GaBSb2 (11-20) surface in P3m1, 4.0 Å film | GGA-PBEsol | avg. NN distance r_NN: 2.287 Å | film thickness t from the outermost nuclear positions: 2.892 Å | minimum interatomic distance: 2.181 Å
Ni12Al2BiSb in Fmm2, substitutional Ga on the Al site (GaAl), 1 in 4 | r²SCAN | density of states within about 0.4 eV of the Fermi energy: 0.785 states/eV per atom
Y2Sc3N5 (010) surface in Immm, 7.0 Å film | GGA-PBEsol | CBM depth below vacuum: 3.25 eV
Hf3SnSi2Ge2O16 in Pmm2 | GGA-PBEsol | density ρ: 7.346 g cm⁻³ | avg. NN distance r_NN: 1.867 Å | cell parameter a: 6.415 Å | b-axis lattice constant: 6.533 Å | cell parameter along the c axis: 5.995 Å | average distance d_avg from Sn to the 6 nearest atoms: 2.060 Å